Calculated properties

* GeS2 in P4_12_12, #92: r2SCAN (remark: without LO-TO splitting) maximum zone-center phonon frequency (no LO-TO splitting) 432 cm^-1